DFT results

Crystal	Symmetry	System	Method	Remark	Result
a-HfO₂/a-Al₂O₃ stack	-	Al atom (bonded to 5 O at 1.77 to 1.94 Å; 2.3 Å from the defect's centre; 2.1 Å into the amorphous Al2O3 from the interface) at interstitial H (charge +1; 1.9 Å into the amorphous Al2O3 from the interface) in a stack	PBEsol ΔSCF on HSE06 geometries	atoms' shifts narrowly missed their lab check; one small model of the interface; the frozen core made Al's shifts 12% off in test molecules	Al 2p chemical shift relative to the same atom in the absence of the defect 0.71 eV; initial-state part of the defect-induced Al 2p BE shift (same atom, with vs. without the defect) 0.70 eV; final-state (screening) contribution to the Al 2p binding energy shift relative to the same atom in the defect-free structure 0.01 eV
hexagonal La2O3	P-3m1	Al on La's site next to a vacancy of O, charge +2, on the O site with 6 La at 2.73 Å and the O site with 4 La at 2.37 to 2.45 Å, atom: Al with 4 O at 1.80 to 1.82 Å, part of the defect	PBEsol ΔSCF on r2SCAN geometries	such values missed their lab check, which had only other elements	ΔE_B(Al 2p) relative to Al_La (q = 0) 0.09 eV
monoclinic HfO₂(001) film with Ti₃AlC(001) top and bottom electrodes	-	Al atom (bonded to 1 F at 1.90 Å and 8 Ti at 2.65 to 3.16 Å; bonded to the added F; 4.1 Å into the electrode from the electrode's outer plane) at interstitial F (4.1 Å into the electrode from the electrode's outer plane) in a stack	PBEsol ΔSCF on r2SCAN geometries	atoms' shifts narrowly missed their lab check; one small model of the interface; the stack's own moments are left out; the frozen core made Al's shifts 12% off in test molecules	Al 2p chemical shift relative to the same atom in the absence of the defect 0.77 eV; initial-state part of the defect-induced Al 2p BE shift (same atom, with vs. without the defect) 0.76 eV; final-state (screening) contribution to the Al 2p binding energy shift relative to the same atom in the defect-free structure 0.01 eV
baddeleyite (zirconia)	-	nearest-neighbor Al_Zr–Ga_Zr pair, charge -2, atom: Al with 6 O at 1.87 to 2.24 Å, part of the defect	PBEsol ΔSCF on r2SCAN geometries	such values missed their lab check, which had only other elements	ΔE_B(Al 2p) relative to Al_Zr (q = -1) -0.37 eV
a-Al₂O₃/a-InGaZn₄O₇ stack	-	Al atom (bonded to 3 O at 1.77 to 1.79 Å and 1 N at 1.78 Å; bonded to the added N; 5.1 Å into the amorphous Al2O3 from the interface) at an O vacancy with added N (charge -1; 5.3 Å into the amorphous Al2O3 from the interface) in a stack	PBEsol ΔSCF on HSE06 geometries	atoms' shifts narrowly missed their lab check; one small model of the interface; the frozen core made Al's shifts 12% off in test molecules	Al 2p core-level shift with respect to the mean binding energy in the interior of a-Al₂O₃ without the defect -0.99 eV; initial-state contribution to the Al 2p core-level shift relative to the mean line position inside defect-free amorphous Al₂O₃ -0.91 eV; final-state contribution to the Al 2p core-level shift relative to the mean line inside defect-free amorphous Al₂O₃ -0.08 eV